crystal & symmetry & case & functional & remark & result & observed \\
\hline
zincblende gallium antimonide & F-43m & (110)-oriented surface, slab thickness = 13.0 Å & r²SCAN+D3(BJ) & - & EA 4.03 eV & electron affinity = 4.06 eV (single crystal, (110) face, photoelectric threshold minus gap) \\
ordered Cs$_{0.5}$Rb$_{0.5}$CuO$_2$ & Amm2 & - & DFT (PBEsol) & doubtful & average high-frequency dielectric constant 3.986; static refractive index n(0) averaged over directions 1.996 & - \\
211 MAX phase AlCNb$_2$ & - & Cd dopant on an Al site (CdAl), ε$_{biaxial}$ = -0.75%, strain plane (0001) in the ordered-cell basis, doping level 1/8 & DFT (PBE) & doubtful & substitutional energy 1.09 eV & - \\
titania & P3$_1$21 & (10-11)-oriented surface, slab thickness = 3.9 Å & DFT (PBE) & - & EA 4.78 eV & TiO2 (rutile, P42/mnm): electron affinity = 4 eV (single crystal, derived from Au barrier height, assuming effective mass 9 m0, Au Schottky barrier) \\
ordered Ge$_{1.5}$Si$_{1.5}$N$_4$ & P-6 & neutral N vacancy defect (VN) (next to 2 Ge and 1 Si), 28-atom supercell & DFT (PBE) & doubtful & total magnetization of the cell 0.333 μB; max. atomic spin moment m$_s$ 0.076 μB & - \\
ordered Sn$_{0.25}$Ge$_{0.75}$ & C2/m & - & PBE+D3(BJ) & - & near-Fermi-level density of states (DOS, window half-width ≈ 0.2 eV) 0.085 states/eV per atom & - \\
MoReS$_4$ & C2/m & - & PBE+D3(BJ) & - & atomic volume 17.0 Å^3/atom & - \\
AsCo$_2$S$_2$Sb & P2$_1$ & (001)-oriented surface, slab thickness = 11.5 Å & PET-OMat-S (machine-learned potential) & - & surface formation energy 0.77 J/m^2 & - \\
C$_4$HfTa$_3$ & Pm-3m & - & RPBE & - & near-Fermi-level density of states (DOS, window half-width ≈ 0.4 eV) 0.319 states/eV per atom & - \\
Al$_3$As$_2$In$_3$P$_3$Sb & Pm & - & DFT (PBE) & - & incompressibility 59 GPa & - \\
InGa4PSb4 & Cm & (010) surface, 6.4 Å film & DFT (PBEsol) & - & valence band maximum below the vacuum level 4.74 eV & - \\
Bi$_3$Sb & Fm-3m & - & DFT (PBEsol) & - & max. Γ phonon freq. (computed cell) 63.01 cm^-1 & - \\
aluminum antimonide & F-43m & - & DFT (PBEsol) & - & cell parameter a 6.152 Å; density 4.243 g cm⁻³; mean nearest-neighbour (NN) spacing 2.664 Å; average distance between Sb and its 4 nearest neighbours 2.664 Å & a = 6.13 Å (single crystal, 300 K), density = 4.18 g/cm³ (solid at its melting point) \\
NbSe$_2$Te$_6$W$_3$ & Pm & two-dimensional crystal, 2-layer slab & PBE+D3(BJ) & - & mean nearest-neighbour (NN) spacing 2.683 Å; thickness excluding van der Waals radii 24.02 Å; mean interlayer spacing ⟨d⟩ 13.32 Å & - \\
AgAu & P4/mmm & - & PET-OMAD-S (machine-learned potential) & - & atomic volume 16.8 Å^3/atom & - \\
Ru3Pt & Imm2 & - & DFT (PBEsol) & - & ΔH$_f$ 0.05 eV atom⁻¹ & - \\
C$_2$TaV & I4$_1$/amd & Mn dopant on a Ta site (Mn$_{\mathrm{Ta}}$), substitution level 1/8 & PET-OMat-S (machine-learned potential) & - & substitutional energy 1.89 eV & - \\
Al$_2$H$_3$O$_9$P$_3$ & P6$_3$/m & F dopant on an O site (FO) (2-fold site), substitution level 1/18 & SevenNet-0 (machine-learned potential) & - & substitutional energy 1.51 eV & - \\
orthorhombic germanium monosulfide & Pnma & two-dimensional crystal, 2-layer slab & DFT-LDA & - & energy of cleavage 0.59 J/m^2 & - \\
rocksalt zirconium mononitride & - & (110)-oriented surface, slab thickness = 9.8 Å & DFT (PBE) & - & surface formation energy 2.51 J/m^2 & - \\
Co$_4$CuSi$_7$ & P-43m & - & rev-vdW-DF2 & - & near-Fermi-level density of states (DOS, window half-width ≈ 0.4 eV) 0.481 states/eV per atom & - \\
ordered Hf$_{0.75}$Zr$_{0.25}$SSe & P3m1 & two-dimensional crystal, 2-layer slab & PBE+D3(BJ) & - & EA 5.10 eV & - \\
hafnia & P-3m1 & two-dimensional crystal, 2-layer slab & HSE06@PBE & - & EA 2.55 eV & HfO2 (phase not stated): electron affinity = 2.5 eV \\
ordered K$_{0.5}$Li$_{0.5}$TaO$_3$ & Pmm2 & neutral H interstitial defect (H$_{\mathrm{i}}$), 30-atom supercell & DFT (PBEsol) & - & displacement d$_{max}$ of the most displaced host atom 0.377 Å & - \\